Simulation summary

crystal	symmetry	theory	result
CoGa2Al6	No. 189	DFT (r2SCAN)	crystallographic density D_x 4.25 g cm⁻³; signed distance to the hull of all other phases (positive above) 54 meV/atom; E_coh per atom 3.67 eV per atom; electronic density of states at the Fermi level N(E_F) 0.26 per eV per atom
hexagonal Zn(0001)/fcc Cu(111) junction, fit 2	-	r2SCAN+rVV10	work of separation per unit area 2.51 J/m2; smallest cross-interface atomic separation 2.60 Å; Φ(Zn) − Φ(Cu) -0.650 eV
ZnAlAsSe	No. 160	hybrid DFT (HSE06)	computed bandgap 2.42 eV
Fd-3m Ca2Ta2O7(110) on P2/c InTaO4(110)	-	r2SCAN+rVV10 with HSE06 band edges	E_v(Ca2Ta2O7) - E_v(InTaO4) 1.39 eV; E_c(Ca2Ta2O7) - E_c(InTaO4) -0.260 eV